formula; symmetry; system; functional; remark; ω_max(Γ) [cm^-1]
AuNa2P; Cmcm, #63; uniaxial [001] strain of +1%; PBE; without LO-TO splitting; 331
ordered GaTe0.5Se0.5; R3m, #160; -; LDA; without LO-TO splitting; 301
HfGeO4 (hafnium germanate); R-3m, #166; -; MACE-MPA-0 (machine-learned potential); without LO-TO splitting; 573
TiSnPb2O6; P4mm, #99; -; PBE; without LO-TO splitting; 723
InAlO3; R32; +1.5% uniaxial strain along [0001]; PBEsol; without LO-TO splitting; 664
cubic SrZrO3; Pm-3m; at 6 GPa; PET-MAD-S 1.6 (machine-learned potential); without LO-TO splitting; 609
α-cobalt; P63/mmc, #194; -; PET-OMat-S (machine-learned potential); without LO-TO splitting; 264
AlBiFe2O6; R3; -; MACE-MPA-0 (machine-learned potential); without LO-TO splitting; 579